Calculated properties

Task: estimate the r2SCAN+rVV10 result for Au2RuTe3 (space group C2/c).
Answer: formation energy -0.17 eV per atom

Task: estimate the r2SCAN+rVV10 result for Si2CO2 (space group P21).
Answer: formation energy -1.89 eV per atom

Task: estimate the r2SCAN+U result for WFeMn₂O₆ (space group P1, #1).
Answer: formation energy -2.01 eV per atom

Q: What does r2SCAN+rVV10 give for NbLaF₇ (space group P1, #1)?
A: The formation energy is -3.82 eV per atom.